Computed values

SnTiSrBaO6 (F-43m), La_Ba, 1/4 substitution by GGA-PBEsol => net spin moment of the cell 1 μB, largest spin moment on one atom 0.218 μB
Mo3WSe6Te2 (P3m1), neutral W_Se (site 2 of 6), calculated in a cell of 36 atoms by LDA (remark: doubtful: the moment doesn't fit the electron count, so bands are partly filled on this k-mesh) => net spin moment of the cell 1.111 μB, largest spin moment on one atom 0.367 μB
AlGa2InAs4 (P-4m2), Cd_In, 1/4 substitution by GGA-PBEsol (remark: doubtful) => net spin moment of the cell 0.248 μB, largest spin moment on one atom 0.023 μB
orthorhombic MgSiN2 (Pna21), neutral Mg vacancy, 32-atom cell by LAK => net spin moment of the cell 2 μB, largest spin moment on one atom 0.500 μB
AlGa2N3 (Cm), Mg_Al (site 2 of 2), 16.7% Mg substitution by GGA-PBEsol (remark: doubtful) => net spin moment of the cell 0.366 μB, largest spin moment on one atom 0.038 μB
ordered Sc0.5Al0.5N (P3m1), O_N (next to 1 Al and 3 Sc), 1/18 substitution by r²SCAN (remark: doubtful) => net spin moment of the cell 0.481 μB, largest spin moment on one atom 0.031 μB
MgCaO2 (R-3m), neutral Mg vacancy, 28-atom cell by GGA-PBE => net spin moment of the cell 1.952 μB, largest spin moment on one atom 0.198 μB
TiSi2O6 (C222), N_O (next to 2 Si), 4.17% N substitution by GGA-PBE => net spin moment of the cell 1 μB, largest spin moment on one atom 0.903 μB